Ag2ScY (P4/mmm) by r2SCAN meta-GGA => Y 4d contribution to N(EF) in states per eV per Y atom 0.80, Sc 3d contribution to N(EF) in states per eV per Sc atom 0.95, Ag 4d contribution to N(EF) in states per eV per Ag atom 0.055